Calculated properties

- monoclinic HfO2, hafnium-site ruthenium, each chemical potential set to the energy per atom of the pure element: HSE06 (remark: a hybrid suits this metal reservoir poorly; not checked against measurements) formation energy ΔE_f with the Fermi level at the center of the bandgap 8.81 eV, stable charge state q at midgap E_F -1 e, defect formation energy ΔH_D,q (q = +2, E_F = E_V) 6.68 eV, defect formation energy ΔH_D,q (q = +1, E_F = E_V) 7.16 eV, defect formation energy ΔH_D,q (q = 0, E_F = E_V) 8.94 eV, defect formation energy ΔH_D,q (q = -1, E_F = E_V) 11.66 eV
- atomic Ir adsorbed on Ir(111) precovered with 9.7 Zn per nm², 1.03 nm² cell: rev-vdW-DF2 nearest surface Zn distance from adsorbate Ir 2.56 Å, minimum Ir-Ir bond length between adsorbate and surface 2.65 Å
- three-step thermal ALD of Al3Sc on the Al/Sc-terminated (111) surface of Al3Sc with ScBr3, Al(N(CH3)2)3 and H2 dosed in that order, doses: 10 Pa for 2 s then 100 Pa for 10 s then 100 Pa for 10 s, with 5 s purges: a mean-field microkinetic model on optB88-vdW//rev-vdW-DF2 (worse than guessing on published processes) (remark: this model missed its lab check; saturation is unsure, as dense layers rebuild the surface; no growth of Al3Sc, with solid ScN favoured; that may be false, as this functional puts deposition too far uphill; not yet steady) net growth per cycle (GPC) of Al at 400 °C -0.044 atoms/nm², net growth per cycle (GPC) of Sc at 400 °C 0.017 atoms/nm²
- (101) surface of α-cristobalite SiO2 with 4.9 Q³ silanols/nm², band of the Si-O stretch of OH bonded to Si (mixed with the motion of the slab's own bonds; bend of OH bonded to Si; the highest in wavenumber of 3 such; one mode per cell) at the reacting site after the step O-H* + Si(nPr)(OMe)3 → O-Si(nPr)(OMe)2* + MeOH, supercell cross-section 1.6 nm²: PBEsol (remark: such values missed their lab check in r2SCAN+rVV10; the product may have lower forms) harmonic normal-mode frequency 1005 cm^-1